First-principles data

crystal, symmetry, system, functional, remark, result
clean Si(001)-2×1, -, "band of the Ge-Si stretch of SiH2 bonded to C and Ge (one mode per cell) at the reacting site after the step SiH3CH3(g) → SiH2CH3* + H* (at neighbouring atoms of two dimers in one row (bare Si and bare Ge)), 2.4 nm² cell", DFT-PBEsol, the product may have lower forms, ν̃_harm 339 cm-1
a-SiO2 with 4.1 surface OH sites per nm², -, "band of the skeletal bend at CH bonded to two C and Hf (mixed with the skeletal bend at Hf bonded to five C, two N and O; bend of CH bonded to two C and Hf; the higher in wavenumber of 2 such; 2 modes per cell) at the reacting site before the step O-H* + O-Hf(C5H5)(NMe2)2* → (O)2Hf(C5H5)(NMe2)* + HNMe2 (earlier: HfCp(NMe2)3 binds at O-H and loses NMe2 as HNMe2), 1.5 nm² supercell", rev-vdW-DF2, "such values missed their lab check in r2SCAN+rVV10; one small patch, and a learned potential made the glass", intensity-weighted ⟨ν̃_harm⟩ 836 cm-1
alpha-Al2O3, R-3c, "C on O's site next to Ge on Al's site, charge -1, C1 symmetry, local vibrational mode: the 2nd highest of 2", PBEsol at r2SCAN's lattice, "its lab check passed, but had no case like this", ν_harm 935 cm-1